Calculated properties

Crystal; Symmetry; System; Functional; Remark; Result
cubic Rh6Al2B; Fm-3m; tin at the aluminum position (Sn_Al), 1 in 8; DFT-PBEsol; doubtful; substitution energy 0.44 eV
CaMn2I6; P-31m; S substituting for I, 1 in 18; vdW-DF-C09; doubtful: it includes the strain energy of another functional's geometry; substitution energy 0.96 eV
CaB2SnO6; R-3; -; DFT-HSE06; -; formation energy -2.54 eV/atom
rhombohedral Sr3Al2Hf3O12; R3; neutral oxygen monovacancy (V_O) (site 1 of 4), 40-atom cell, from the pure elements; DFT-HSE06; doubtful: it includes the strain energy of another functional's geometry; formation energy 6.42 eV
MnPd2Ga; -; (100) film, about 8 Å thick ({110} on the underlying tetragonal axes), with Al for the outermost Ga; DFT-HSE06; -; magnetic moment 1.19 μB/atom
Hf2Zr2S7Se; Cm; sheet, 2 layers; v2-sregTM; -; calculated band gap 1.11 eV
In2GaSb3; Imm2; (010) surface, 13.5 Å film; DFT-r2SCAN; -; calculated band gap 0.53 eV
monoclinic BaAg2Bi2; P21/m; -; DFT-r2SCAN; -; calculated band gap 0.00 eV